When an O vacancy near the interface of amorphous HfO2 on amorphous InGa3Zn2O8 (1.7 Å into the amorphous InGa3Zn2O8 from interface 2, at a site bonded to 2 Ga + 1 In + 1 Zn) is calculated with HISS (remark: one site in one model; the glass itself may hold the carrier; a nearby site is lower; a lower state of another sort isn't counted; includes a wider rearrangement of the stack; not converged with the cell's size; a lower structure may be missing; the same calculation in HSE06 missed its lab check), the transition level above valence band of amorphous InGa3Zn2O8 (+2/0) is 3.59 eV.

We ran DFT (r2SCAN) on missing O atom near the interface of amorphous Al2O3 with amorphous InGa3Zn2O8 (at a depth of 2.6 Å in amorphous InGa3Zn2O8 from interface 1) (remark: one site in one model; a metastable level in HSE06; the glass itself may hold the carrier; the same calculation in HSE06 missed its lab check) and found that its transition level above valence band of amorphous InGa3Zn2O8 (+1/0) is 1.20 eV.